## Zn7S3Te4 (space group Imm2), neutral S vacancy (site 1 of 2), 28-atom cell
PBEsol results
remark: doubtful: this method may have relaxed the cell to another structure than the given one
calculated maximum bandgap in the neighbourhood of the Fermi energy: 0.473 eV
calculated energy gap between occupied and unoccupied states: 0.473 eV

## monoclinic WO3 (space group P21/c)
DD-PBE0 results
calculated maximum bandgap in the neighbourhood of the Fermi energy: 3.183 eV
calculated energy gap between occupied and unoccupied states: 3.183 eV
expt.: band gap 2.8 eV (approximate)

## Al4N3P (space group Cmc21), C substituting for N (site 1 of 2), 1 in 18
HSE06 results
calculated maximum bandgap in the neighbourhood of the Fermi energy: 1.328 eV
calculated energy gap between occupied and unoccupied states: 1.025 eV
net spin magnetic moment per cell: 1 Bohr magnetons
largest single-site spin moment (m_max): 0.374 Bohr magnetons

## Mg2TiO4 (space group P4122), Sb substituting for Mg (4-fold site), 1 in 8
DD-PBE0 results
remark: doubtful
calculated maximum bandgap in the neighbourhood of the Fermi energy: 2.313 eV

## BiNb2K3O9 (space group P-3m1), N_{O} defect (next to 2 Nb), 1 out of 18
DD-RSH-CAM results
calculated maximum bandgap in the neighbourhood of the Fermi energy: 1.247 eV
calculated energy gap between occupied and unoccupied states: 0.000 eV
net spin magnetic moment per cell: 1 Bohr magnetons
largest single-site spin moment (m_max): 0.728 Bohr magnetons

## Hg3MgSeTe3 (space group R3m), As_{Te} defect (next to 1 Hg and 3 Mg), 1 out of 12
HSE06 results
calculated maximum bandgap in the neighbourhood of the Fermi energy: 0.222 eV
calculated energy gap between occupied and unoccupied states: 0.000 eV

## Zr3GeO8 (space group I-42m), As_{Ge} defect, 1 out of 4
HSE06 results
calculated maximum bandgap in the neighbourhood of the Fermi energy: 3.121 eV
calculated energy gap between occupied and unoccupied states: 1.155 eV
net spin magnetic moment per cell: 1 Bohr magnetons
largest single-site spin moment (m_max): 0.175 Bohr magnetons

## GeBi4Se7 (space group P-3m1), Br_{Se} defect (site 1 of 4), 1 out of 21
mTASK results
calculated maximum bandgap in the neighbourhood of the Fermi energy: 1.110 eV
calculated energy gap between occupied and unoccupied states: 0.000 eV

## CaLi4Sb2 (space group R-3m), Cd_{Li} defect (11-fold site), 1 out of 28
HSE06+SOC results
remark: doubtful: the cells may be in different spin or electronic states, so their differences needn't come from the stated change
calculated maximum bandgap in the neighbourhood of the Fermi energy: 0.689 eV

## magnesium methanide (space group Fm-3m), Se_{C} defect, 1 out of 16
r2SCAN results
remark: doubtful: the moment doesn't fit the electron count, so bands are partly filled on this k-mesh
calculated maximum bandgap in the neighbourhood of the Fermi energy: 0.760 eV
calculated energy gap between occupied and unoccupied states: 0.000 eV

## GaIn5As6 (space group P3m1)
HSE06 results
calculated maximum bandgap in the neighbourhood of the Fermi energy: 0.310 eV
calculated energy gap between occupied and unoccupied states: 0.310 eV

## monoclinic zinc molybdenum oxide
RS-DDH results
calculated maximum bandgap in the neighbourhood of the Fermi energy: 3.986 eV
calculated energy gap between occupied and unoccupied states: 3.986 eV
expt.: band gap 3.22 eV (wolframite)

## CuKS (space group Pnma), Ni_{Cu} defect, 1 out of 8
r2SCAN results
remark: doubtful
calculated maximum bandgap in the neighbourhood of the Fermi energy: 0.849 eV

## ScLuY2O6 (space group P-6m2)
DD-RSH-CAM results
calculated maximum bandgap in the neighbourhood of the Fermi energy: 6.574 eV
calculated energy gap between occupied and unoccupied states: 6.574 eV

## CrBa5N5 (space group C2/m), La_{Ba} defect (site 2 of 4), 1 out of 20
r2SCANh results
calculated maximum bandgap in the neighbourhood of the Fermi energy: 0.466 eV
net spin magnetic moment per cell: 1 Bohr magnetons
largest single-site spin moment (m_max): 0.061 Bohr magnetons

## Ti3GeO8 (space group P2), neutral Ge-on-Ti antisite (site 1 of 3), 24-atom cell
HSEsol results
calculated maximum bandgap in the neighbourhood of the Fermi energy: 3.871 eV
calculated energy gap between occupied and unoccupied states: 3.871 eV